{"formula": "low-density amorphous InGaZnO4 (5.53 g/cm³)", "case": "O atom (bonded to 1 In, 1 Ga and 1 Zn; to 1 In, 1 Ga and 2 Zn without the defect; 2.54 Å from the defect) at an O vacancy holding one H (charge +1; as H on metal; the missing O was bonded to 2 In and 1 Ga; nearest metals In at 2.0 Å, In at 2.2 Å, Ga at 2.9 Å, Ga at 3.1 Å and Zn at 3.2 Å)", "xc": "DFT (r2SCAN)", "remark": "not checked against measurements; a learned potential made the glass; without the cell's charged background, about 0.2 eV higher per unit of positive charge; with the core hole its sign may differ", "ΔEB(O 1s, initial state) with respect to the pristine-film O average [eV]": 0.15, "initial-state oxygen 1s core-electron binding energy minus that of the same atom without the defect [eV]": -0.04}